Calculated properties

transition state for conversion of Al(CH3)2Cl and HBr into Al(CH3)BrCl and CH4 by homogeneous vapor-phase protonolysis, singlet reaction channel; ωB97X-D3(BJ); H-C distance (forming bond) 1.68 Å; H-C Mayer bond order (forming bond) 0.19